DFT results

Within hybrid DFT (HSE06), Ag(BF4)2 (space group C2/m) is found to have an optical permittivity ε_opt of 2.29, a refraction index of 1.51, a double refraction of 0.220, a below-gap reflectance of 0.042 and an electronic polarisability of 8.79 Å³ per formula unit.